First-principles data

With HSE06 on r²SCAN geometries, we obtain for an O vacancy (charge +1; the missing O was bonded to 1 In, 2 Ga and 1 Zn; nearest metals In at 2.1 Å, Ga at 2.4 Å, Zn at 2.6 Å, Ga at 2.8 Å and Zn at 3.2 Å) in amorphous In-Ga-Zn oxide (In:Ga:Zn = 1:4:1) (remark: not checked against measurements; a learned potential made the glass; this form is never the stable one in HSE06) a standard deviation of the full EPR spectrum due to In, Ga and H hyperfine splittings of 404.5 mT, a second-moment width √M$_{2}$ of the full In, Ga and H ESR hyperfine envelope omitting the nucleus with the largest share of M$_{2}$ of 17.4 mT and an unpaired-spin participation ratio relative to the cell size (about 170 atoms) of 0.032.